First-principles data

With DD-RSH-CAM, we obtain for Fe_Li in ferroelectric LiTaO3 a r_min(Fe–O), charge state q = +4 of 1.90 angstrom, an off-centre displacement of the Fe atom at charge +4 of 0.13 angstrom, a r_min(Fe–O), charge state q = +3 of 1.91 angstrom, an off-centre displacement of the Fe atom at charge +3 of 0.13 angstrom, a r_min(Fe–O), charge state q = +2 of 1.98 angstrom and an off-centre displacement of the Fe atom at charge +2 of 0.13 angstrom.